Relaxed structures from a DFT study of Hf on Si's site near the interface of HfO2 on Si(001)

They can include metastable forms and reference structures, such as a clean host or a free molecule. Learned potentials proposed many of the starting structures, and made any amorphous part.

A periodic cell (H8Hf79O180Si207, charge -1, net moment 1 μB), relaxed in HSE06:
474
Lattice="10.8885 10.8885 0 -10.8885 10.8885 0 -0.3885 -0.5417 31.6355" pbc="T T T"
O -9.417 9.51 0.131
O 1.352 9.371 0.199
O 1.056 15.107 0.205
O 1.177 4.134 0.313
Si -3.255 8.402 0.416
Si 0.174 10.492 0.41
Si 5.455 10.744 0.39
Si 0.011 21.175 0.388
Si -5.523 10.728 0.459
Si 2.302 14.055 0.541
Si 2.367 3.033 0.583
Si -0.031 5.182 0.669
Si 2.408 8.225 0.708
Si 5.793 15.892 0.737
Si -0.056 16.193 0.732
Si 2.378 19.159 0.699
Si -3.459 14.104 0.781
Si 7.384 14.09 0.787
Si -4.963 15.984 0.794
Hf 8.417 8.974 0.934
Si 1.115 1.248 1.67
Si -1.557 9.495 1.703
Si 1.229 12.233 1.674
Si 4.013 9.482 1.831
Si -1.611 4.032 1.932
Si 3.992 4.136 1.907
Si -4.218 6.818 1.911
Si -6.974 9.523 1.905
Si -4.363 12.248 1.871
Si 6.457 12.271 1.907
Si 3.886 15.076 1.917
Si 1.137 6.75 1.971
Si -1.605 14.948 1.955
Si -3.961 17.746 1.994
Si 1.056 17.768 2.026
Si 7.97 10.82 2.995
Si -0.533 19.158 3.046
Si -0.202 2.586 3.15
Si -2.877 10.885 3.122
Si 2.596 10.904 3.126
Si -0.159 13.518 3.146
Si -5.622 8.149 3.249
Si 5.334 8.101 3.227
Si -0.262 8.159 3.204
Si -8.42 10.893 3.178
Si 2.576 5.431 3.272
Si -2.862 5.483 3.295
Si -5.705 13.555 3.295
Si 5.123 13.615 3.269
Si 2.528 16.414 3.27
Si -2.852 16.299 3.423
Si 1.023 20.368 4.441
Si 1.162 4.007 4.515
Si -4.231 9.533 4.534
Si 1.177 9.537 4.485
Si 6.647 9.553 4.516
Si 9.278 12.144 4.475
Si -1.536 12.21 4.541
Si 1.176 14.942 4.532
Si 3.916 6.803 4.599
Si -7.068 12.196 4.609
Si 3.851 12.221 4.624
Si -4.289 14.9 4.63
Si 6.584 14.97 4.558
Si 3.88 17.728 4.635
Si -1.521 6.814 4.65
Si -1.482 17.712 4.654
Si 2.494 2.696 5.947
Si -0.148 5.398 5.915
Si -2.915 8.178 5.944
Si 2.517 8.169 5.897
Si 7.965 8.174 5.921
Si 10.651 10.849 5.884
Si -5.631 10.855 5.909
Si -0.18 10.857 5.902
Si 5.27 10.854 5.914
Si -2.9 13.548 5.941
Si 2.5 13.598 5.944
Si 7.969 13.561 5.86
Si -0.15 16.3 5.946
Si 5.241 16.323 5.946
Si 2.44 19.082 5.885
Si 5.248 5.413 5.958
Si -1.555 4.04 7.228
Si -7.027 9.504 7.241
Si 1.12 1.323 7.258
Si 3.875 4.052 7.304
Si -4.278 6.805 7.279
Si 1.191 6.777 7.281
Si 6.616 6.805 7.273
Si -1.538 9.512 7.297
Si 3.889 9.508 7.261
Si 9.324 9.505 7.295
Si -4.272 12.198 7.297
Si 1.145 12.231 7.281
Si 6.617 12.227 7.273
Si -1.538 14.94 7.269
Si 3.883 14.95 7.303
Si 1.191 17.666 7.307
Si -0.208 2.7 8.621
Si -2.894 5.424 8.588
Si -5.67 8.144 8.62
Si -0.187 8.13 8.643
Si 5.234 8.139 8.63
Si -8.37 10.872 8.598
Si 2.53 10.869 8.608
Si -5.634 13.574 8.649
Si -0.2 13.589 8.646
Si 5.258 13.58 8.645
Si -2.898 16.322 8.602
Si -0.201 19.024 8.647
Si 2.535 5.422 8.674
Si -2.912 10.851 8.672
Si 7.968 10.866 8.657
Si 2.543 16.313 8.682
Si -1.549 1.353 9.996
Si 1.152 4.043 10.007
Si -4.248 4.086 9.958
Si -6.968 6.779 10.027
Si -1.551 6.753 9.994
Si 3.915 6.779 10.021
Si -9.697 9.503 9.97
Si -4.311 9.483 10.001
Si 1.195 9.503 9.973
Si 6.582 9.495 10.001
Si -7.027 12.209 9.986
Si -1.547 12.236 10.007
Si 3.871 12.212 9.99
Si 1.163 14.934 10.021
Si -4.25 14.973 9.959
Si -1.552 17.647 10.005
Si -0.151 -0.006 11.32
Si -2.889 2.753 11.329
Si -2.962 8.081 11.336
Si 7.928 8.093 11.339
Si -8.345 8.155 11.35
Si -0.151 10.875 11.327
Si -2.892 13.641 11.331
Si 2.519 2.676 11.37
Si -5.596 5.398 11.365
Si -0.186 5.41 11.384
Si 5.285 5.397 11.362
Si 2.545 8.153 11.351
Si -5.681 10.853 11.359
Si 5.21 10.854 11.364
Si 2.526 13.562 11.377
Si -0.185 16.301 11.388
Si -1.554 9.484 12.567
Si 9.338 9.492 12.567
Si -4.324 12.313 12.605
Si 6.568 12.315 12.607
Si 3.917 4.027 12.698
Si 1.226 6.766 12.703
Si 3.923 14.914 12.701
Si 1.228 17.656 12.705
Si 1.177 1.323 12.772
Si -1.54 4.06 12.774
Si -4.273 6.726 12.789
Si 6.611 6.731 12.783
Si -7.02 9.485 12.769
Si 3.868 9.486 12.771
Si 1.179 12.208 12.774
Si -1.539 14.948 12.775
Si -2.917 10.928 13.788
Si 7.974 10.931 13.791
Si -0.213 8.142 13.937
Si -0.211 19.035 13.935
Si -0.141 2.726 14.149
Si 2.63 5.406 14.073
Si -5.68 8.083 14.121
Si 5.208 8.084 14.121
Si -5.634 13.582 14.108
Si -0.141 13.612 14.148
Si 5.258 13.581 14.111
Si 2.633 16.294 14.072
Si -2.902 5.37 14.19
Si -8.359 10.859 14.171
Si 2.528 10.856 14.175
Si -2.905 16.262 14.184
Si -4.222 9.591 15.136
Si 6.667 9.592 15.135
Si -1.657 1.319 15.281
Si -1.657 12.202 15.278
Si -1.429 6.765 15.395
Si -9.78 9.417 15.402
Si 1.106 9.414 15.404
Si -1.431 17.657 15.388
Si 1.296 4.09 15.497
Si -6.936 12.19 15.537
Si 3.953 12.188 15.538
Si 1.298 14.977 15.493
Si -4.308 4.023 15.579
Si -6.974 6.713 15.607
Si 3.913 6.715 15.607
Si -4.308 14.914 15.573
Si -2.782 8.349 16.417
Si 8.107 8.35 16.417
Si -0.571 10.597 16.546
Si 10.321 10.601 16.543
Si 1.977 7.612 16.627
Si 1.977 18.501 16.624
Si 0.326 5.861 16.704
Si -5.346 10.875 16.732
Si 5.543 10.872 16.732
Si -3.22 13.18 16.747
Si 0.325 16.751 16.692
Si 7.667 13.179 16.754
Si 2.904 2.961 16.867
Si 2.905 13.847 16.867
Si 5.133 5.199 17.086
Si 5.132 16.087 17.088
O -1.72 9.489 17.19
O 9.172 9.491 17.187
O -3.904 7.66 17.326
O 6.986 7.664 17.329
O -4.265 12.003 17.293
O 6.624 11.998 17.297
O 4.021 4.016 17.537
O 4.022 14.9 17.541
H -2.529 2.832 17.948
H -2.523 13.722 17.938
O -0.286 0.41 18.01
H 2.186 8.045 18.027
O -5.886 9.907 17.958
O 5.001 9.901 17.957
O -0.292 11.296 18.013
H 2.185 18.929 18.026
O -0.026 5.413 18.216
O 2.339 13.19 18.249
O -0.032 16.301 18.202
O 2.34 2.31 18.254
O -5.165 5.753 18.512
O 5.724 5.752 18.512
Hf -4.904 7.994 19.029
Hf 5.981 7.997 19.032
Hf -1.65 10.221 19.304
Hf 9.242 10.224 19.297
O -3.157 8.968 19.413
O 7.728 8.976 19.415
Hf 1.011 1.395 19.452
O -9.197 10.299 19.542
O 1.687 10.295 19.542
Hf 1.009 12.279 19.45
O -6.968 7.897 19.578
O 3.916 7.891 19.587
Hf -7.193 10.005 19.709
Hf 3.693 10.002 19.708
O -0.299 2.834 19.79
O -0.302 13.721 19.783
O -2.293 6.137 19.867
O -2.793 11.773 19.886
O 8.102 11.772 19.891
O -2.3 17.03 19.857
Hf -0.755 4.851 19.972
O 4.354 11.948 19.952
O -6.543 11.955 19.952
Hf -0.765 15.74 19.953
O -4.905 13.9 20.058
O 5.992 13.9 20.05
Hf -6.932 14.061 20.245
Hf 3.969 14.054 20.236
O -0.769 8.745 20.319
O -0.77 19.634 20.307
O 2.502 4.57 20.51
Hf -4.041 4.946 20.457
O 2.509 15.449 20.495
Hf -4.049 15.84 20.457
O -5.382 9.73 20.622
O 5.499 9.719 20.624
O -2.362 3.77 20.663
O -4.358 7.111 20.73
O 6.527 7.112 20.731
O -2.37 14.66 20.652
O -0.384 0.374 20.768
O -0.388 11.264 20.771
Hf -4.628 11.779 20.784
Hf 6.268 11.758 20.79
O 4.831 5.058 21.072
O -8.78 12.873 21.06
O 2.11 12.867 21.055
O 4.836 15.945 21.068
Hf 3.36 17.509 21.143
Hf 3.36 6.619 21.156
Hf -2.501 7.842 21.172
Hf -2.502 18.731 21.165
Hf -1.657 2.001 21.384
Hf -1.661 12.893 21.373
Hf -10.016 9.583 21.474
Hf 0.872 9.578 21.478
O 0.355 16.165 21.53
O 0.357 5.278 21.557
O 1.539 7.645 21.596
O -7.926 10.074 21.632
O 2.962 10.07 21.629
O 1.536 18.535 21.577
O -3.253 9.89 21.897
O 7.611 9.905 21.901
O -3.552 12.813 22.192
O 7.331 12.812 22.195
Hf 1.675 3.815 22.301
O -6.449 7.676 22.332
O 4.439 7.673 22.348
O -6.828 13.774 22.267
O 4.07 13.767 22.258
Hf 1.673 14.701 22.279
O -1.726 6.369 22.435
O -1.739 17.25 22.42
O -3.967 4.948 22.504
O -3.975 15.846 22.505
O -0.205 2.822 22.566
O -0.206 13.705 22.555
O 5.257 11.348 22.656
O -5.631 11.359 22.653
Hf 3.206 11.746 22.75
Hf -5.174 9.122 22.768
Hf 5.709 9.115 22.786
Hf -7.683 11.752 22.752
O -0.685 19.633 22.845
O -0.667 8.748 22.873
O 3.058 16.329 22.934
O 3.065 5.439 22.959
Hf 0.183 6.77 23.019
Hf 0.169 17.66 22.99
O -3.457 7.966 23.246
O 7.432 7.969 23.246
O 1.118 10.657 23.249
Hf 5.038 15.427 23.236
O -9.783 10.655 23.254
Hf -5.845 15.426 23.254
O -1.632 11.647 23.401
O 9.268 11.646 23.381
O 2.052 2.26 23.682
Hf -2.25 9.754 23.724
Hf 8.64 9.762 23.706
O 2.056 13.149 23.672
Hf -3.027 6.016 24.029
O 0.882 15.935 24.043
Hf -3.043 16.908 24.032
Hf 0.231 1.479 24.099
O 0.896 5.045 24.077
Hf -4.095 12.382 24.102
Hf 0.233 12.358 24.081
Hf 6.776 12.383 24.1
O 1.647 18.621 24.345
O 1.673 7.723 24.372
O -4.188 10.361 24.434
O -4.856 14.148 24.413
O 6.012 14.152 24.424
O -5.132 6.003 24.524
O 6.697 10.361 24.454
O -7.56 10.634 24.497
O 3.342 10.605 24.49
O 5.75 5.999 24.555
O -5.891 8.602 24.771
O 5.019 8.571 24.804
O -0.947 17.537 24.829
O -0.924 6.652 24.855
Hf 2.631 16.888 24.943
Hf 2.653 5.987 24.975
O 3.695 4.23 25.124
O 3.69 15.142 25.088
O -2.309 4.426 25.216
O -2.325 15.303 25.214
Hf -9.198 9.576 25.284
Hf 1.708 9.567 25.291
O 0.269 13.732 25.54
O 0.281 2.845 25.568
O -5.752 12.242 25.605
O 5.126 12.231 25.577
O -1.995 9.61 25.713
O 8.904 9.598 25.687
O 8.017 12.412 25.741
Hf -0.354 15.676 25.74
Hf -0.345 4.79 25.785
O -10.142 11.274 25.794
O 0.766 11.279 25.785
O -2.884 12.404 25.774
O -3.21 7.051 25.85
Hf -6.08 10.286 25.914
Hf 4.824 10.273 25.916
O -3.217 17.921 25.866
Hf -5.186 7.265 26.112
Hf 5.715 7.262 26.18
Hf 4.403 13.892 26.405
O -7.219 6.846 26.482
O 3.698 6.805 26.54
Hf -6.496 13.88 26.457
O 1.428 16.537 26.53
O 1.44 5.651 26.56
Hf -1.445 7.769 26.582
Hf -1.448 18.658 26.562
O 0.379 19.56 26.741
Hf -3.077 3.3 26.842
O 0.387 8.702 26.752
O -7.802 9.516 26.795
O 3.105 9.483 26.801
O -4.94 4.194 26.912
Hf -3.075 14.173 26.854
O -4.928 15.073 26.94
O -4.626 9.207 27.056
O 6.251 9.197 27.091
Hf -2.835 10.748 27.328
Hf 8.045 10.761 27.288
O 2.535 13.585 27.34
O -1.091 14.268 27.346
Hf 0.492 1.788 27.39
O 2.541 2.678 27.391
O -1.105 3.371 27.362
Hf 0.527 12.694 27.354
O -0.966 5.981 27.517
O -0.976 16.832 27.468
O -1.039 0.457 27.864
O 4.533 11.227 27.935
O -1.016 11.374 27.866
O -6.352 11.221 27.96
O -3.745 12.591 28.039
O 7.114 12.601 27.983
Hf 2.344 6.632 28.146
O -4.754 6.742 28.125
Hf 2.34 17.554 28.102
O 6.212 6.758 28.244
O -1.94 8.903 28.22
O 8.865 8.898 28.182
O -9.447 11.075 28.564
O 1.489 11.101 28.55
O -3.05 4.33 28.736
O 3.699 5.273 28.741
Hf -0.009 9.72 28.7
O 3.684 16.188 28.679
Hf -0.048 20.542 28.743
Hf -7.734 9.947 28.835
Hf 3.204 9.928 28.836
O -6.117 13.836 28.833
O 4.743 13.851 28.783
O -3.002 15.22 28.776
Hf -5.019 4.898 28.899
Hf -5.016 15.777 28.931
Hf -0.797 4.608 29.032
O -9.167 8.451 28.978
O 1.725 8.452 29.004
Hf -0.781 15.494 28.971
O 0.535 2.961 29.096
O 0.539 13.866 29.067
Hf 2.505 3.598 29.207
O 1.213 5.341 29.197
Hf -4.496 8.488 29.2
O -3.903 10.445 29.197
O 7 10.494 29.17
Hf 2.521 14.522 29.151
O 1.201 16.244 29.168
O -6.46 8.479 29.266
O 4.524 8.529 29.325
Hf 6.503 8.542 29.296
Hf -5.205 12.047 29.307
Hf 5.673 12.079 29.274
O -3.399 7.376 30.526
O -0.634 10.234 30.516
O 10.211 10.265 30.498
O 4.465 10.919 30.632
Si -1.262 18.121 30.648
O -2.92 18.454 30.587
O -6.423 10.878 30.666
O -5.515 4.881 30.807
O -8.146 13.296 30.779
O 2.714 13.394 30.769
O -1.104 5.102 30.918
H -3.65 13.219 30.931
H 7.179 13.212 30.929
O -5.391 15.845 30.852
O -1.158 16.297 30.951
H 2.62 6.993 31.168
H 2.625 17.872 31.21
O 6.314 9.201 31.541
O -4.789 9.046 31.613

A periodic cell (H8Hf79O180Si207, charge -2), relaxed in HSE06:
474
Lattice="10.8885 10.8885 0 -10.8885 10.8885 0 -0.3885 -0.5417 31.6355" pbc="T T T"
O 1.348 9.339 0.206
O -9.462 9.461 0.154
O 1.195 4.13 0.303
O 1.077 15.028 0.269
Si -3.261 8.384 0.407
Si 0.18 10.468 0.421
Si 5.467 10.724 0.376
Si -0.026 21.154 0.407
Si -5.538 10.704 0.459
Si 2.386 3.027 0.578
Si 2.339 14.003 0.557
Si -0.019 5.165 0.671
Si 2.415 8.202 0.71
Si 5.805 15.86 0.741
Si 2.348 19.118 0.695
Hf 8.474 8.905 0.849
Si -3.454 14.077 0.789
Si 7.399 14.059 0.789
Si -4.949 15.968 0.796
Si -0.066 16.088 0.782
Si 1.132 1.237 1.641
Si -1.56 9.472 1.702
Si 1.252 12.189 1.691
Si 4.029 9.453 1.826
Si -1.596 4.006 1.931
Si 4.007 4.122 1.905
Si -4.213 6.794 1.907
Si -6.991 9.488 1.893
Si -4.37 12.222 1.87
Si 6.488 12.226 1.904
Si 3.914 15.031 1.932
Si 1.147 6.727 1.978
Si -1.612 14.878 2.012
Si -3.935 17.724 1.989
Si 1.055 17.703 2.019
Si 7.999 10.742 2.965
Si -0.522 19.119 3.008
Si -0.183 2.557 3.141
Si -2.88 10.86 3.121
Si 2.613 10.863 3.135
Si -5.625 8.124 3.24
Si -0.259 8.137 3.203
Si 5.351 8.069 3.221
Si -8.421 10.877 3.165
Si -0.144 13.462 3.173
Si 2.586 5.406 3.275
Si -2.852 5.459 3.29
Si -5.705 13.534 3.297
Si 5.154 13.57 3.271
Si 2.542 16.374 3.266
Si -2.854 16.271 3.436
Si 9.284 12.101 4.448
Si 1.022 20.337 4.418
Si 1.166 3.982 4.513
Si -4.233 9.506 4.529
Si 1.183 9.507 4.491
Si 6.658 9.531 4.508
Si 1.188 14.91 4.536
Si -1.516 6.789 4.65
Si 3.926 6.782 4.598
Si -7.067 12.169 4.604
Si -1.532 12.167 4.555
Si 3.866 12.19 4.627
Si -4.29 14.874 4.638
Si 6.6 14.941 4.557
Si -1.468 17.692 4.64
Si 3.886 17.696 4.631
Si 7.987 13.525 5.847
Si 2.499 2.671 5.945
Si -0.14 5.374 5.915
Si 2.525 8.14 5.9
Si 7.974 8.148 5.912
Si -2.913 8.154 5.941
Si -5.627 10.833 5.906
Si -0.174 10.821 5.912
Si 5.281 10.822 5.915
Si 10.659 10.821 5.869
Si -2.894 13.522 5.943
Si 2.511 13.568 5.945
Si -0.144 16.276 5.938
Si 5.251 16.295 5.942
Si 2.444 19.06 5.87
Si 5.249 5.389 5.963
Si 1.122 1.296 7.25
Si -1.548 4.013 7.222
Si -7.025 9.478 7.233
Si 3.876 4.029 7.305
Si -4.273 6.779 7.277
Si 1.196 6.752 7.283
Si 6.625 6.784 7.269
Si -1.537 9.482 7.302
Si 3.894 9.484 7.261
Si 9.331 9.483 7.286
Si -4.268 12.173 7.297
Si 1.151 12.205 7.282
Si 6.627 12.203 7.267
Si -1.531 14.918 7.265
Si 3.892 14.926 7.301
Si 1.197 17.644 7.298
Si -0.201 2.676 8.617
Si -2.888 5.399 8.584
Si -5.666 8.122 8.615
Si -0.183 8.104 8.647
Si 5.241 8.116 8.627
Si -8.366 10.849 8.591
Si 2.536 10.845 8.608
Si -5.63 13.552 8.647
Si -0.194 13.568 8.643
Si 5.268 13.557 8.641
Si -2.892 16.3 8.598
Si -0.195 19.003 8.64
Si 2.538 5.398 8.676
Si -2.909 10.828 8.672
Si 7.976 10.844 8.652
Si 2.549 16.293 8.676
Si -1.545 1.333 9.993
Si 1.154 4.021 10.007
Si -4.243 4.066 9.955
Si -1.548 6.728 9.994
Si -6.965 6.76 10.023
Si 3.919 6.759 10.02
Si -9.694 9.483 9.965
Si -4.309 9.462 9.999
Si 1.197 9.483 9.973
Si 6.587 9.476 9.997
Si -7.024 12.187 9.982
Si -1.543 12.217 10.005
Si 3.876 12.193 9.986
Si 1.168 14.915 10.017
Si -4.247 14.953 9.956
Si -1.547 17.628 9.999
Si -0.147 -0.025 11.317
Si -2.884 2.735 11.326
Si -8.341 8.137 11.346
Si -2.958 8.062 11.334
Si 2.549 8.135 11.349
Si 7.933 8.074 11.335
Si -0.148 10.857 11.326
Si -2.888 13.623 11.328
Si 2.523 2.656 11.368
Si -5.593 5.38 11.362
Si -0.183 5.39 11.384
Si 5.289 5.379 11.36
Si -5.678 10.835 11.357
Si 5.215 10.837 11.361
Si 2.531 13.545 11.373
Si -0.181 16.284 11.384
Si -1.553 9.468 12.565
Si 9.341 9.475 12.564
Si -4.322 12.297 12.603
Si 6.57 12.299 12.604
Si 3.919 4.01 12.695
Si 1.227 6.751 12.701
Si 3.925 14.899 12.697
Si 1.229 17.641 12.701
Si 1.179 1.306 12.769
Si -1.539 4.044 12.774
Si -4.272 6.71 12.787
Si 6.614 6.715 12.779
Si -7.018 9.469 12.767
Si 3.87 9.471 12.768
Si 1.182 12.193 12.771
Si -1.537 14.933 12.771
Si -2.915 10.913 13.787
Si 7.976 10.916 13.788
Si -0.211 8.13 13.937
Si -0.209 19.022 13.934
Si -0.139 2.711 14.146
Si 2.63 5.392 14.068
Si -5.677 8.07 14.119
Si 5.211 8.07 14.117
Si -5.632 13.568 14.105
Si -0.139 13.598 14.144
Si 5.261 13.569 14.108
Si 2.634 16.281 14.067
Si -2.9 5.357 14.19
Si -8.357 10.843 14.17
Si 2.531 10.843 14.173
Si -2.902 16.249 14.181
Si -4.222 9.58 15.137
Si 6.666 9.58 15.134
Si -1.656 1.305 15.277
Si -1.655 12.191 15.275
Si -1.43 6.756 15.395
Si -9.78 9.405 15.403
Si 1.105 9.406 15.405
Si -1.432 17.647 15.387
Si 1.294 4.08 15.492
Si -6.936 12.18 15.534
Si 3.954 12.18 15.534
Si 1.296 14.967 15.488
Si -4.308 4.013 15.579
Si -6.975 6.701 15.603
Si 3.912 6.703 15.6
Si -4.31 14.905 15.571
Si -2.78 8.342 16.422
Si 8.106 8.341 16.418
Si 10.321 10.59 16.543
Si 1.978 7.601 16.622
Si -0.571 10.591 16.551
Si 1.977 18.488 16.623
Si 0.325 5.852 16.701
Si -5.345 10.869 16.73
Si 5.542 10.866 16.73
Si -3.218 13.173 16.742
Si 7.67 13.169 16.749
Si 0.323 16.739 16.692
Si 2.902 2.952 16.86
Si 2.901 13.839 16.86
Si 5.129 5.193 17.083
Si 5.128 16.079 17.087
O -1.719 9.483 17.193
O 9.171 9.482 17.185
O -3.903 7.654 17.329
O 6.984 7.657 17.329
O -4.261 11.995 17.289
O 6.628 11.988 17.291
O 4.018 4.007 17.53
O 4.017 14.892 17.533
H -2.521 2.821 17.941
H -2.521 13.716 17.934
O -0.291 0.406 18.006
H 2.191 8.031 18.022
O -5.887 9.904 17.957
O 4.996 9.899 17.955
O -0.299 11.297 18.015
H 2.187 18.913 18.025
O 2.329 2.303 18.241
O -0.028 5.411 18.214
O 2.322 13.181 18.234
O -0.037 16.294 18.201
O -5.175 5.752 18.509
O 5.712 5.751 18.507
Hf -4.909 8 19.029
Hf 5.972 8 19.028
Hf -1.66 10.234 19.31
Hf 9.233 10.23 19.295
O -3.165 8.979 19.411
O 7.716 8.985 19.408
Hf 1.004 1.401 19.452
O -9.199 10.305 19.54
O 1.681 10.305 19.545
Hf 1.002 12.289 19.456
O -6.97 7.907 19.58
O 3.908 7.901 19.581
Hf -7.194 10.016 19.714
Hf 3.687 10.013 19.712
O -0.306 2.84 19.783
O -0.31 13.729 19.787
O -2.309 17.035 19.848
O -2.294 6.145 19.867
O -2.799 11.788 19.893
O 8.097 11.783 19.886
O -6.544 11.966 19.948
O 4.354 11.958 19.946
Hf -0.758 4.859 19.974
Hf -0.773 15.747 19.959
O -4.908 13.909 20.067
O 5.991 13.911 20.054
Hf -6.938 14.071 20.25
O -0.777 8.758 20.322
Hf 3.97 14.064 20.25
O -0.779 19.641 20.303
O 2.493 4.579 20.503
Hf -4.043 4.954 20.462
O 2.508 15.459 20.497
Hf -4.053 15.846 20.464
O -5.385 9.742 20.627
O 5.491 9.724 20.624
O -2.363 3.779 20.668
O -4.362 7.118 20.725
O 6.52 7.116 20.723
O -2.374 14.668 20.665
O -0.39 0.38 20.763
O -0.394 11.274 20.775
Hf -4.631 11.792 20.796
Hf 6.266 11.759 20.793
O 4.823 5.069 21.07
O -8.787 12.882 21.055
O 2.107 12.879 21.056
O 4.835 15.955 21.073
Hf 3.35 6.631 21.153
Hf -2.508 7.856 21.175
Hf 3.359 17.521 21.15
Hf -2.512 18.74 21.161
Hf -1.662 2.007 21.384
Hf -1.664 12.902 21.389
Hf -10.02 9.593 21.474
Hf 0.865 9.593 21.486
O 0.352 16.177 21.529
O 0.354 5.292 21.556
O 1.532 7.661 21.592
O -7.93 10.084 21.633
O 2.956 10.083 21.633
O 1.534 18.547 21.573
O -3.252 9.906 21.894
O 7.603 9.924 21.891
O -3.555 12.823 22.208
O 7.327 12.818 22.193
Hf 1.672 3.829 22.303
O -6.449 7.691 22.334
O 4.435 7.682 22.34
O -6.847 13.793 22.266
O 4.064 13.779 22.266
Hf 1.669 14.717 22.286
O -1.729 6.386 22.435
O -1.747 17.261 22.407
O -3.967 4.965 22.505
O -3.984 15.852 22.51
O -0.207 2.834 22.559
O -0.21 13.72 22.562
O -5.642 11.373 22.655
O 5.245 11.359 22.652
Hf -5.177 9.141 22.775
Hf 5.698 9.13 22.79
Hf -7.692 11.762 22.757
Hf 3.196 11.76 22.759
O -0.687 19.648 22.84
O -0.669 8.765 22.875
O 3.056 16.341 22.938
O 3.051 5.46 22.954
Hf 0.18 6.787 23.02
Hf 0.163 17.672 22.989
O -3.46 7.982 23.243
O 7.426 7.984 23.232
O -9.784 10.672 23.249
Hf 5.038 15.442 23.244
O 1.111 10.68 23.253
Hf -5.861 15.45 23.256
O -1.631 11.663 23.409
O 9.267 11.659 23.372
O 2.045 2.274 23.683
Hf -2.252 9.771 23.729
Hf 8.633 9.776 23.701
O 2.049 13.17 23.68
Hf -3.028 6.032 24.033
O 0.88 15.953 24.042
Hf -3.046 16.922 24.033
Hf 0.224 1.494 24.099
O 0.888 5.063 24.077
Hf -4.096 12.4 24.126
Hf 0.229 12.379 24.102
Hf 6.772 12.398 24.104
O 1.646 18.634 24.34
O 1.662 7.748 24.369
O -4.185 10.38 24.425
O 6.691 10.374 24.442
O -4.911 14.149 24.413
O 6.02 14.169 24.415
O -5.129 6.02 24.524
O 3.33 10.634 24.496
O -7.563 10.653 24.502
O 5.746 6.016 24.552
O -5.889 8.622 24.772
O 5 8.596 24.794
O -0.961 17.557 24.807
O -0.929 6.673 24.856
Hf 2.642 6.016 24.978
Hf 2.627 16.9 24.952
O 3.68 4.262 25.12
O 3.696 15.157 25.098
O -2.312 4.446 25.219
O -2.34 15.314 25.213
Hf -9.206 9.587 25.286
Hf 1.695 9.594 25.3
O 0.273 2.866 25.561
O -5.74 12.243 25.63
O 5.125 12.253 25.585
O 0.257 13.751 25.56
O -2.002 9.633 25.718
O 8.9 9.631 25.676
O 8.014 12.432 25.736
Hf -0.366 15.699 25.744
Hf -0.349 4.812 25.788
O -3.212 7.073 25.848
O -10.142 11.294 25.789
O 0.76 11.303 25.8
O -2.887 12.428 25.79
O -3.224 17.955 25.85
Hf -6.093 10.295 25.929
Hf 4.812 10.294 25.921
Hf -5.188 7.28 26.116
Hf 5.708 7.287 26.175
Hf -6.487 13.906 26.441
Hf 4.395 13.907 26.428
O 3.687 6.834 26.534
O -7.215 6.866 26.478
O 1.434 16.553 26.539
O 1.433 5.681 26.563
Hf -1.45 7.79 26.589
Hf -1.453 18.681 26.556
O 0.376 19.583 26.72
Hf -3.076 3.312 26.848
O 0.379 8.723 26.753
O -7.814 9.531 26.8
O 3.093 9.51 26.804
O -4.935 4.207 26.912
Hf -3.06 14.204 26.892
O -4.926 15.089 26.935
O -4.637 9.217 27.061
O 6.24 9.218 27.073
Hf -2.838 10.77 27.342
Hf 8.041 10.772 27.29
Hf 0.496 1.811 27.384
O 2.543 2.702 27.379
O -1.1 3.396 27.361
Hf 0.512 12.743 27.39
O 2.532 13.606 27.355
O -1.087 14.328 27.376
O -0.983 16.865 27.395
O -0.974 6.003 27.521
O -1.043 0.489 27.859
O 4.527 11.242 27.94
O -1.026 11.405 27.882
O -6.358 11.223 27.975
O 7.117 12.612 27.987
O -4.751 6.752 28.125
O -3.744 12.611 28.061
Hf 2.355 17.578 28.114
Hf 2.349 6.66 28.153
O 6.173 6.774 28.216
O -1.945 8.928 28.223
O 8.872 8.931 28.169
O -9.446 11.102 28.553
O 1.479 11.126 28.565
O -3.047 4.34 28.74
O 3.694 5.29 28.736
Hf -0.012 9.743 28.703
O 3.698 16.197 28.671
Hf -0.055 20.574 28.728
Hf -7.747 9.961 28.849
Hf 3.196 9.95 28.847
O -6.121 13.848 28.817
O 4.754 13.859 28.776
O -3.025 15.268 28.768
Hf -5.019 4.905 28.902
Hf -5.025 15.799 28.93
Hf -0.793 4.627 29.035
O -9.187 8.475 28.978
O 1.708 8.476 29.008
Hf -0.79 15.626 29.003
O 0.539 2.979 29.093
O 0.549 13.916 29.084
Hf 2.51 3.612 29.201
O 1.212 5.362 29.194
O -6.487 8.465 29.246
Hf -4.516 8.496 29.203
O -3.918 10.454 29.201
O 6.99 10.497 29.162
Hf 2.514 14.542 29.172
O 1.228 16.282 29.191
O 4.48 8.515 29.306
Hf 6.473 8.539 29.308
Hf -5.214 12.063 29.315
Hf 5.677 12.084 29.28
O -3.408 7.368 30.513
O -0.628 10.227 30.53
O 10.224 10.229 30.492
O -3.05 18.363 30.535
O 4.457 10.911 30.627
Si -1.371 17.933 30.641
O -6.435 10.862 30.665
O -5.514 4.857 30.812
O -8.132 13.3 30.766
O 2.735 13.384 30.771
O -1.098 5.098 30.926
H -3.627 13.195 30.941
H 7.193 13.188 30.928
O -5.408 15.819 30.853
O -1.223 16.076 31.023
H 2.619 6.968 31.166
H 2.615 17.86 31.197
O 6.304 9.187 31.493
O -4.8 9.026 31.601
